DFT results

orthorhombic Nb5Ru (space group Cmmm) was studied in DFT-HSE06, where its lowest optical phonon at the zone centre (negative if imaginary) equals 121.3 cm⁻¹.
hexagonal NaBC (space group P63/mmc) (+3% equibiaxial strain in (0001)) was studied in TM, where its energy relative to the unstrained cell equals 27.52 meV/atom and its mean in-plane stress, positive in tension equals 15.11 GPa.
cubic V2MoMn (space group F-43m) was studied in DFT-r2SCAN, where its lowest optical phonon at the zone centre (negative if imaginary) equals 252.7 cm⁻¹.
Within optPBE-vdW, tetragonal LaGa6 (space group P4/mmm) is found to have a volume of 21.3 Å³ per atom.
graphite (C) (space group P63/mmc) (-1% uniaxial strain along [1-100]) was studied in GFN1-xTB (tight binding) (remark: without LO-TO splitting), where its highest zone-center phonon frequency equals 1544 cm⁻¹. As measured, unstrained C (graphite, P63/mmc) has a highest zone-centre phonon of 1588 cm⁻¹ (E2u intralayer mode, IR active, infrared reflectance).
Within MS0, trigonal Ti6N (space group P-31m) is found to have a density of states within about 0.2 eV of the Fermi level of 0.671 states/eV per atom.
Within vdW-DF2, cubic PtAg3 (space group Pm-3m) is found to have a volume of 19.1 Å³ per atom.
KrH2 (space group P42/mnm) was studied in GW (G0W0@r2SCAN), where its calculated band gap equals 13.36 eV.